With transition-state theory on optB88-vdW//r²SCAN+rVV10 (no better than guessing on published processes), we obtain for the initial uptake of HfCl4 after the inhibitor CF3COOH (100 Pa; a full layer wherever it stays) on clean W(110) vs. a-Si3N4, σ(NH2) = 4.3 nm⁻², σ(NH) = 4.3 nm⁻² (under 10 Pa of precursor) (remark: r2SCAN+rVV10 missed its lab check on sticking probabilities; first steps on ideal surfaces, not a film's selectivity; one patch of a glass that a learned potential made; the limits are for a further step that takes 1 s or no time; the slab has a lower form; this approach missed its lab check on selectivity; uptake on Si3N4 is rough; uptake on W(110) is rough) a lower limit of log_10[R_uptake(W(110))/R_uptake(Si3N4)] at 250 °C of 4.9, a lower limit of log_10[R_uptake(W(110))/R_uptake(Si3N4)] at 350 °C of 2.2, an upper bound on log10 of the uptake-rate ratio, W(110) to Si3N4, at 250 °C of 8.9 and an upper bound on log10 of the uptake-rate ratio, W(110) to Si3N4, at 350 °C of 8.4.